Simulation summary

Calculations on cobalt incorporated on the vanadium sublattice in triclinic V2CrS4 (P-1) (1 out of 8) with PBEsol yield a cell parameter a of 3.167 Å, a cell length b of 5.777 Å, a unit-cell parameter c of 6.266 Å, an average distance from the dopant site to its 9 nearest neighbors of 2.510 Å and a per-atom volume change ΔV/V_0 of -0.215 %.
Calculations on orthorhombic SnAu4PdAs2 (Immm) with PBEsol (remark: doubtful: the cell and its end members may not have kept one structure) yield an enthalpy of mixing ΔH_mix from the Immm end members Au5SnAs2 and Pd5SnAs2 of -5.408 meV atom⁻¹.